PET-OMat-S (machine-learned potential) gives a (0 1 0)-oriented surface of monoclinic Sc2Fe2CSn2 (C2/m) (slab thickness = 5.1 Å) a surface energy γ of 1.34 J/m2.
PBEsol+D3(BJ) predicts that a (10-10)-oriented surface of trigonal AlCu2 (P-3m1) (slab thickness = 10.7 Å) (remark: doubtful: it includes the strain energy of another functional's geometry) has a surface energy γ of 2.60 J/m2.
LDA gives a (1 0 0)-oriented surface of tetragonal Mo5Nb2Ta (I4/mmm) (slab thickness = 6.7 Å) (remark: doubtful: it includes the strain energy of another functional's geometry) a surface energy γ of 3.33 J/m2.
GGA-PBEsol predicts that a (1 0 1)-oriented surface of tetragonal ZnNi4 (I4/m) (slab thickness = 8.9 Å) has a surface energy γ of 2.64 J/m2.
TPSS predicts that a (1 0 0)-oriented surface of tetragonal CdPb4S3Se2 (I4mm) (slab thickness = 6.3 Å) (remark: doubtful: it includes the strain energy of another functional's geometry) has a surface energy γ of 0.49 J/m2.
HSEsol gives a (0 0 1)-oriented surface of monoclinic ZnPdMg3 (C2/m) (slab thickness = 11.3 Å) (remark: doubtful: it includes the strain energy of another functional's geometry) a surface energy γ of 1.17 J/m2.
MACE-MPA-0 (machine-learned potential) predicts that a (1 0 0)-oriented surface of tetragonal Ru3W (I4/mmm) (slab thickness = 7.6 Å) has a surface energy γ of 2.89 J/m2.
r²SCAN gives a (11-20)-oriented surface of hexagonal SnPdZr (P63/mmc) (slab thickness = 9.3 Å) a surface energy γ of 1.44 J/m2.
GGA-PBEsol gives a (11-20)-oriented surface of rhombohedral HgNa4P2 (R-3m) (slab thickness = 5.0 Å) a surface energy γ of 0.35 J/m2.
r2SCAN+D3(BJ)-ATM gives the (11-20) surface of FrOsF6 (R-3) (4.0 Å film) (remark: doubtful: it includes the strain energy of another functional's geometry) a surface energy γ of 0.15 J/m2.
optPBE-vdW gives a (0 0 1)-oriented surface of orthorhombic InPt6Mg5 (Immm) (slab thickness = 18.8 Å) a surface energy γ of 1.53 J/m2.
PET-OMat-S (machine-learned potential) predicts that a (1 1 0)-oriented surface of tetragonal Co2NbSc (P4/mmm) (slab thickness = 8.6 Å) has a surface energy γ of 1.49 J/m2.
GGA-PBEsol gives the (010) surface of HfZr2TiN2 (Amm2) (3.8 Å film) a surface energy γ of 2.37 J/m2.
EAM (force field) gives a (1 0 0)-oriented surface of orthorhombic W3Ta (Immm) (slab thickness = 9.5 Å) a surface energy γ of 2.81 J/m2.
MS-PBEl predicts that a (1 1 0)-oriented surface of monoclinic Au2Ba8P (C2/m) (slab thickness = 15.9 Å) (remark: doubtful: it includes the strain energy of another functional's geometry) has a surface energy γ of 0.34 J/m2.
GGA-PBEsol predicts that a (1 1 0)-oriented surface of tetragonal Ni3RuY4 (P4/mmm) (slab thickness = 11.8 Å) has a surface energy γ of 1.39 J/m2.
PET-OMat-S (machine-learned potential) gives a (1 0 0)-oriented surface of monoclinic Ag2BaSiS2Te2 (C2) (slab thickness = 7.1 Å) a surface energy γ of 0.13 J/m2.
WC predicts that a (1 0 0)-oriented surface of tetragonal Al5W2 (P4/mbm) (slab thickness = 18.2 Å) (remark: doubtful: it includes the strain energy of another functional's geometry) has a surface energy γ of 2.21 J/m2.
r²SCAN predicts that a (11-20)-oriented surface of rhombohedral Al2Pt4YMg (R-3m) (slab thickness = 10.7 Å) has a surface energy γ of 1.47 J/m2.
PET-OMAD-S (machine-learned potential) predicts that a (1 1 0)-oriented surface of tetragonal In4RbI5 (I4/m) (slab thickness = 7.7 Å) has a surface energy γ of 0.11 J/m2.
PET-OMAD-S (machine-learned potential) predicts that the (110) surface of Hf4CuZn3 (P4/mmm) (6.8 Å film) has a surface energy γ of 1.88 J/m2.
r²SCAN gives a (0 1 0)-oriented surface of monoclinic PbInBa2P (P21/m) (slab thickness = 9.5 Å) a surface energy γ of 0.64 J/m2.
PET-OMat-S (machine-learned potential) predicts that a (1 0 0)-oriented surface of tetragonal AlAu4Ti3 (I4/mmm) (slab thickness = 8.8 Å) has a surface energy γ of 1.31 J/m2.
HSE gives a (11-20)-oriented surface of trigonal Zn2AuY3 (P-3m1) (slab thickness = 12.5 Å) (remark: doubtful: it includes the strain energy of another functional's geometry) a surface energy γ of 1.11 J/m2.
WC gives a (1 1 0)-oriented surface of tetragonal RuCrNbTa (P4mm) (slab thickness = 10.9 Å) (remark: doubtful: it includes the strain energy of another functional's geometry) a surface energy γ of 2.95 J/m2.
SevenNet-l3i5 (machine-learned potential) predicts that the (001) surface of Bi2SSe2 (Pnma) (11.5 Å film) has a surface energy γ of 0.14 J/m2.
GGA-PBEsol predicts that the (101) surface of Ir5Rh4Co (P4/mmm) (10.6 Å film) has a surface energy γ of 3.02 J/m2.
PET-MAD-S 1.6 (machine-learned potential) predicts that the (11-20) surface of Mg6Pd2Cu (P-3m1) (9.1 Å film) has a surface energy γ of 0.92 J/m2.
MACE-MPA-0 (machine-learned potential) predicts that the (010) surface of Ba2SiO4 (P21/m) (11.4 Å film) has a surface energy γ of 0.60 J/m2.
r2SCAN+SOC gives a (1 0 0)-oriented surface of monoclinic AgYCaS3 (P21/m) (slab thickness = 21.9 Å) (remark: doubtful: it includes the strain energy of another functional's geometry) a surface energy γ of 0.91 J/m2.
GGA-PBEsol gives a (1 0 0)-oriented surface of tetragonal AgMgRbTe2 (I-4m2) (slab thickness = 11.2 Å) a surface energy γ of 0.46 J/m2.
r²SCAN gives a (1 1 0)-oriented surface of tetragonal ZnNi4Sc5 (P4/mmm) (slab thickness = 4.5 Å) a surface energy γ of 1.34 J/m2.